DFT results

compound; case; method; remark; transition-state energy relative to the separately adsorbed reactants [eV]
H2* + O* → OH* + H* on Ru(0001) predosed to 11.8 O per nm²; A = 1.02 nm²; optB88-vdW//rev-vdW-DF2; "the same calculation in rev-vdW-DF2 missed its lab check on clean surfaces' barriers; a stray imaginary mode, so a lower structure may lie near"; 0.97
the reaction Mo((CH3)3CN)2Cl2* + Zn* → Mo((CH3)3CN)2Cl* + ZnCl* on Mo(110); -; RPBE//rev-vdW-DF2; the top lies below the separated reactants or products; 0.39